Simulation summary

## Al6P2As3Sb [Pm], S_P center (site 2 of 2), 1 in 8
PET-OMAD-S+D3(BJ) (machine-learned potential) results
substitution energy: -0.79 eV

## TaMoS4 [P-6m2], I_S center (next to 3 Mo), 1 in 16
r2SCAN+D3(BJ) results
substitution energy: 1.30 eV

## Nb6VPd [I4/mmm], W_V center, 1 in 4
DFT-HSE06 results
substitution energy: -0.10 eV

## Au5GaSn4 [P1], As_Sn center (site 2 of 4), 1 in 12
DFT-PBEsol results
substitution energy: 0.75 eV

## In4Al3P2As5 [P1], Si_As center (site 2 of 5), 1 in 10
DFT-PBEsol results
remark: doubtful
substitution energy: 1.54 eV

## wolframite InTaO4 [P2/c], Ge substituting for Ta, 1 in 4
PET-OMat-S+D3(BJ) (machine-learned potential) results
substitution energy: 6.42 eV

## CaPdAl6 [P4/mmm], In substituting for Pd, 1 in 4
DFT-r2SCAN results
substitution energy: 2.93 eV

## Fe3Co4Al [P4/mmm], Zn_Co center, 1 in 16
PET-OMat-S (machine-learned potential) results
substitution energy: 0.70 eV

## AuAg2In [I-4m2], Hg_In center, 1 in 8
PET-OMAD-S (machine-learned potential) results
substitution energy: 0.30 eV

## Ti5In2Bi [I4/mmm], Tl_In center, 1 in 8
DFT-HSE06 results
substitution energy: 0.57 eV

## ScAg2Sb [P4/mmm], Ta_Sc center, 1 in 8
DFT-r2SCAN results
remark: doubtful
substitution energy: 2.79 eV

## chalcopyrite CuGaS2 [I-42d], Rh substituting for Ga, 1 in 8
DFT-HSE06 results
remark: doubtful: it includes the strain energy of another functional's geometry
substitution energy: 2.81 eV

## Pt7Cu [Fm-3m], Re_Pt center (next to 12 Pt), 1 in 28
DFT-PBEsol results
remark: doubtful
substitution energy: -1.13 eV

## Al5AsSb4 [I-4], Bi substituting for Sb, 1 in 16
DFT-PBEsol results
substitution energy: 0.50 eV

## Cu3Au-type Pd3Sn, Ca_Pd center, 1 in 24
optB88-vdW results
remark: doubtful: it includes the strain energy of another functional's geometry
substitution energy: -0.53 eV

## zinc blende MgSe, Te_Mg center, 1 in 27
AM05 results
remark: doubtful: it includes the strain energy of another functional's geometry
substitution energy: 3.73 eV